DFT results

## formation of the GeH₂I⁺/I⁻ ion pair in electron collisions with free GeH₂I₂ molecules
r2SCAN-D4//ωB97X-D3(BJ) results
remark: not checked against measurements
thermochemical threshold E_th(0 K): 7.44 eV